Calculated properties

Formula, Space group, Method, Total magnetic moment per atom [μB per atom]
SrPdRhO6, P312, r²SCAN, 0.00
Ba4MnSn3O12, Im-3m, r2SCAN+U, 0.15
K3MgIr2O9, P63/mmc, r²SCAN, 0.00
CsHg₂F₈, Immm, r²SCAN, 0.00
Mn3(BO3)2, Pnnm, r2SCAN+U, 0.00
SrCuMnTe3, Cmcm, r2SCAN+rVV10, 0.68
CoNi₂CuN, P4/mmm, r²SCAN, 0.47
LaTa2Fe3, P4/mmm, r²SCAN, 0.26
ZnCo₃O₇, R-3, r2SCAN+U, 0.00
CaTi₂O(PO₄)₂, Pnma, r2SCAN+U, 0.14
MnNbVO₆, Pca2₁, r2SCAN+U, 0.56
KFe(SeO₄)₂, R-3, r2SCAN+U, 0.00